DFT results

Formula & Space group & Functional & Result \\
\hline
Ba$_{2}$Cu$_{4}$Zn$_{5}$ & C2/m & r2SCAN meta-GGA & spectral reflectance R(λ) at 450 nm 57 %; spectral reflectance R(λ) at 550 nm 67 %; spectral reflectance R(λ) at 633 nm 70 %; spectral reflectance R(λ) at 650 nm 71 % \\
NaCoH$_{2}$BP$_{2}$O$_{9}$ & P2$_{1}$/c & HSE06 hybrid DFT & calculated smallest direct gap 4.94 eV \\
TlBSe$_{3}$ & Cc & r2SCAN meta-GGA & bulk modulus B$_{0}$ 21 GPa \\
YHIBr & R3m & r2SCAN+rVV10 & electron band mass 1.00 m_e \\
ScCu$_{2}$Zn$_{2}$ & I4/mmm & r2SCAN meta-GGA & Cu quadrupolar coupling magnitude 20.6 MHz; highest nuclear quadrupole resonance frequency of copper 10.3 MHz; EFG tensor eigenvalue V$_{zz}$ for Zn -2.96 ×10²¹ V/m²; asymmetry parameter η of the Zn EFG tensor 0.00; Zn quadrupolar coupling magnitude 8.74 MHz; highest nuclear quadrupole resonance frequency of zinc 2.62 MHz \\
VW$_{4}$Mo$_{2}$ & P$\bar{1}$ & r2SCAN meta-GGA & nearest-neighbour V–Mo distance 2.69 Å; nearest-neighbour V–W distance 2.70 Å; nearest-neighbour W–Mo distance 2.70 Å \\
Ba$_{2}$BiMnO$_{6}$ & Fm$\bar{3}$m & r2SCAN+U & spectral reflectance R(λ) at 450 nm 17 %; spectral reflectance R(λ) at 550 nm 28 %; spectral reflectance R(λ) at 633 nm 29 %; spectral reflectance R(λ) at 650 nm 27 % \\
Cs$_{2}$MoI$_{4}$Cl$_{2}$ & P$\bar{1}$ & HSE06 hybrid DFT & calculated smallest direct gap 0.42 eV \\
MgIr$_{6}$Ga$_{5}$ & Cmmm & r2SCAN meta-GGA & 5d-projected electron count per Ir site in the occupied bands 8.2; centre of gravity of the occupied Ir 5d states with respect to the Fermi energy -3.47 eV; 4s-projected electron count per Ga site in the occupied bands 1.0; centre of gravity of the occupied Ga 4s states with respect to the Fermi energy -8.64 eV; 4p-projected electron count per Ga site in the occupied bands 2.3; centre of gravity of the occupied Ga 4p states with respect to the Fermi energy -5.31 eV \\
CaRu$_{2}$O$_{6}$ & P$\bar{3}$1m & r2SCAN meta-GGA & heat of formation -1.7 eV per atom \\
Y$_{3}$Pd$_{2}$Al$_{9}$ & Immm & r2SCAN meta-GGA & EFG tensor eigenvalue V$_{zz}$ for Pd -3.30 ×10²¹ V/m²; asymmetry parameter η of the Pd EFG tensor 0.62; Pd quadrupolar coupling magnitude 52.7 MHz; highest nuclear quadrupole resonance frequency of palladium 14.8 MHz \\
KUSiO$_{5}$ & C2/c & r2SCAN+U & 3p-projected electron count per K site in the occupied bands 6.0; K 3p-band center vs. VBM (occupied states) -11.78 eV; 6d-projected electron count per U site in the occupied bands 1.6; U 6d-band center vs. VBM (occupied states) -3.96 eV; 5f-projected electron count per U site in the occupied bands 2.5; U 5f-band center vs. VBM (occupied states) -1.52 eV \\